Computed values

compound	symmetry	case	method	remark	result
orthorhombic SiC	Cmmm, No. 65	sheared by +6.75% between the [010] and [100] axes	DFT (LDA)	-	energy relative to the unstrained cell 2.878 meV/atom; shear stress 1.016 GPa
tetragonal Cd3Sn	P4/mmm, No. 123	fixed In3Sn cell	DFT (r2SCAN)	doubtful	density of states within about 0.2 eV of the Fermi level 0.460 states/eV per atom; mean Fermi velocity 11.79 10⁵ m/s
tetragonal MgVGe	P4/nmm, No. 129	-	PET-MAD-S 1.6 (machine-learned potential)	-	shear modulus (Hill average) 46.99 GPa; Young's modulus (Hill average) 120.4 GPa; elastic constant C11 121.0 GPa; elastic constant C12 98.59 GPa; elastic constant C13 43.82 GPa; elastic constant C33 215.7 GPa
cubic Rb2SCl6	Fm-3m, No. 225	+1% axial strain along [111] at fixed cross-section	DFT (r2SCAN)	-	lowest optical phonon at the zone centre (negative if imaginary) 50.73 cm⁻¹; mean electronic relative permittivity 3.416; long-wavelength refractive index (mean over directions) 1.848; birefringence (extraordinary less ordinary index) -0.008
Cd3MgS3Te	R3m	-	r2SCAN+rVV10	-	electron effective mass 0.18 electron masses
beta1-Cu3Al	Fm-3m, No. 225	under biaxial strain of -1% in the (111) plane	DFT (PBEsol)	-	density of states within about 0.2 eV of the Fermi level 0.263 states/eV per atom; mean Fermi velocity 11.76 10⁵ m/s; energy relative to the unstrained cell 2.663 meV/atom; mean in-plane stress, positive in tension -3.650 GPa
SrRh2B2N	I4/mmm	at 5 GPa	hybrid DFT (HSE06)	-	density of states within about 0.2 eV of the Fermi level 0.134 states/eV per atom
tetragonal SrMgAg5	I-4m2, No. 119	-	PET-OMAD-S (machine-learned potential)	-	volume 20 Å³ per atom
orthorhombic CSe2	Cmce, No. 64	-	r2SCAN+D3(BJ)	doubtful: two programs disagree under rVV10	lowest optical phonon at the zone centre (negative if imaginary) 31.41 cm⁻¹
trigonal TaWMo2S8	P3m1, No. 156	under biaxial strain of +1.5% in the (0001) plane	LAK	-	calculated band gap 0.0 eV
triclinic GaCl2I	P-1, No. 2	pressurized to 1 GPa	r2SCAN+D3(BJ)	-	calculated smallest direct gap 3.560 eV
tetragonal PdSe	P4_2/mmc, No. 131	pressurized to 6 GPa	DFT (PBEsol)	-	resistivity times mean free path, ρλ (in the basal plane) 67.99 10⁻¹⁶ Ω m²; resistivity times mean free path, ρλ (along c) 34.91 10⁻¹⁶ Ω m²
Mn2AlGe	I4mm	+2% uniaxial strain along [110]	hybrid DFT (HSE06)	doubtful: the average over energy may be far from the value at the Fermi level itself, and can even change the other way	density of states within about 0.2 eV of the Fermi level 0.246 states/eV per atom
In4AlSb5	I-4	-	r2SCAN0	-	calculated band gap 1.6 eV
tetragonal Ti2VSi2	P4/mbm, No. 127	-	optB86b-vdW	-	density of states within about 0.2 eV of the Fermi level 0.556 states/eV per atom
MgAgP	P4/nmm	-	DFT (r2SCAN)	-	formation energy -0.3 eV per atom
CdHgSe2	P3m1	-	SevenNet-l3i5 (machine-learned potential)	without LO-TO splitting	highest zone-center phonon 174 cm⁻¹
tetragonal Al2NP	P-4m2, No. 115	-	DFT (LDA)	-	Drude plasma energy (mean over directions) 1.601 eV; Drude plasma energy (in the basal plane) 1.654 eV; Drude plasma energy (along c) 1.490 eV; resistivity times mean free path, ρλ (mean over directions) 87.73 10⁻¹⁶ Ω m²; resistivity times mean free path, ρλ (in the basal plane) 72.90 10⁻¹⁶ Ω m²; resistivity times mean free path, ρλ (along c) 147.9 10⁻¹⁶ Ω m²
B20 CoSi	-	+3% axial strain along [111] at fixed cross-section	TPSS	-	calculated band gap 0.0 eV
tetragonal TiNi2Al	I4/mmm, No. 139	-	LDA (VWN)	-	density of states within about 0.4 eV of the Fermi level 0.775 states/eV per atom
rhombohedral Li3SbS3Te	R3m, No. 160	-	SevenNet-0 (machine-learned potential)	-	formation energy -0.7 eV per atom
Li2RaGeSe4	I-42m	+1.6% biaxial strain in the (001) plane, other dimensions held	PET-MAD-S 1.6 (machine-learned potential)	without LO-TO splitting	highest zone-center phonon 262 cm⁻¹
tetragonal RbCl2F	P4/mmm, No. 123	-	DD-r2SCANH	-	calculated band gap 5.8 eV
monoclinic KNaSb2O4	C2, No. 5	-	PBE0	doubtful: it includes the strain energy of another functional's geometry	energy of mixing from KSbO2 and NaSbO2 in the C2/c structure 8.465 meV/atom
monoclinic ZrReS4	Cm, No. 8	-	r2SCAN+D3(BJ)	without LO-TO splitting	highest zone-center phonon 399 cm⁻¹
orthorhombic Nb3W2Mo	Amm2, No. 38	-	hybrid DFT (HSE06)	-	volume 17 Å³ per atom
trigonal ZrSnPtS6	P3m1, No. 156	sheared by +2.25% between the [1-100] and [0001] axes	PET-OMAD-S+D3(BJ) (machine-learned potential)	doubtful: it relaxed to a cell whose proportions differ from the given one's by over 8%	lowest optical phonon at the zone centre (negative if imaginary) 32.06 cm⁻¹
CrCdInF6	P312	on the lattice of MoCdInF6	hybrid DFT (HSE06)	-	magnetic moment 0.3 μB per atom
rhombohedral In2Al5As7	R3m, No. 160	-	PET-MAD-S 1.6 (machine-learned potential)	-	volume 24 Å³ per atom
hexagonal SiGe	P-6m2, No. 187	pressurized to 3 GPa	DFT (r2SCAN)	-	change in volume -3.221 %
monoclinic Cu2CrInO4	C2/m, No. 12	-	AM05	not the ground state; doubtful: it includes the strain energy of another functional's geometry	formation energy -1.2 eV per atom
tetragonal Be2SeTe	I-42d, No. 122	-	DFT (PBEsol)	-	elastic Debye temperature 382.3 K